{"formula": "gold thallium bromide (AuTlBr4)", "sg": "#12", "case": "atomically thin sheet, N = 2 layers", "xc": "HISS+SOC", "electron affinity [eV]": 5.5}
{"formula": "Ti5NiGa4 intermetallic", "sg": "#123", "case": "(110) surface, t_film = 3.9 Å", "xc": "HSE", "net moment [μB/atom]": 0.6}
{"formula": "Mg2RuPt9 intermetallic", "sg": "#123", "case": "point defect Ag(Pt) (site 3 of 4), on 1 of 18 sublattice sites", "xc": "OFR2", "remark": "doubtful: it includes the strain energy of another functional's geometry", "substitution energy [eV]": 0.6}
{"formula": "Cd4SSeTe2", "sg": "Amm2", "case": "Br substituting for Se, 1 in 4", "xc": "HSE", "calculated widest gap near the Fermi level [eV]": 1.269, "calculated gap between filled and empty levels [eV]": 0.000}
{"formula": "TaPd2Cu intermetallic", "sg": "#139", "case": "(100) surface, t_film = 7.7 Å", "xc": "r²SCAN", "density of states within about 0.2 eV of the Fermi level [states/eV per atom]": 0.730}
{"formula": "Ga8Al3 intermetallic", "sg": "#12", "case": "(100) surface, t_film = 4.3 Å", "xc": "r2SCAN+SOC", "remark": "doubtful: it includes the strain energy of another functional's geometry", "surface energy [J/m2]": 0.7}
{"formula": "Cu4In4SeS7", "sg": "#44", "xc": "r²SCAN", "energy of formation [eV/atom]": -0.6}
{"formula": "Ga6NAs4Sb", "sg": "#8", "case": "neutral point defect V(As) (site 4 of 4), 36-atom supercell, referenced to the pure elements", "xc": "r²SCAN", "defect formation energy [eV]": 2.7}
{"formula": "InAl2P2As", "sg": "Cm", "case": "(010) surface, 6.0 Å film", "xc": "GGA-PBEsol", "ionization energy [eV]": 5.5}
{"formula": "yttrium gallium aluminum nitride (YGa2AlN4)", "sg": "#25", "xc": "GGA-PBEsol", "energy of formation [eV/atom]": -0.9}
{"formula": "strontium iridium cobalt oxide (SrIrCoO6)", "sg": "#149", "case": "(11-20) surface, t_film = 10.1 Å", "xc": "HSE", "remark": "doubtful", "electron affinity [eV]": 6.5}
{"formula": "Ti5NbZn6 intermetallic", "sg": "#71", "case": "(001) surface, t_film = 5.9 Å", "xc": "GGA-PBEsol", "remark": "doubtful", "largest spin moment on one atom [μB]": 0.431}
{"formula": "In3AlAs4", "sg": "Pm", "case": "neutral As vacancy (site 2 of 8), 32-atom cell, from the pure elements", "xc": "GGA-PBEsol", "remark": "doubtful", "defect formation energy [eV]": 1.9}
{"formula": "V8Co", "sg": "I4/mmm", "xc": "MACE-MPA-0 (machine-learned potential)", "volume [Å³/atom]": 13}
{"formula": "Na3Sr3AsPSb", "sg": "#174", "xc": "r²SCAN", "hole mass (harmonic mean over directions) [m_e]": 0.405, "energy of mixing from Na3Sr3P2Sb and Na3Sr3As2Sb in the P-62m structure [meV/atom]": 0.715}
{"formula": "Zn4SnGeO8", "sg": "#12", "case": "neutral point defect V(Zn) (6-fold site), 28-atom supercell, referenced to the pure elements", "xc": "HSE", "remark": "doubtful: it includes the strain energy of another functional's geometry", "defect formation energy [eV]": 6.7}